With ωB97X-D3(BJ), we obtain for the gas-phase protolysis SiH2Cl2 + CH3CH2OH → SiH2ClOCH2CH3 + HCl a reaction entropy at 298 K and 1 bar of -12.3 J/(mol K) and a zero-point contribution to the reaction enthalpy of -9.3 kJ/mol.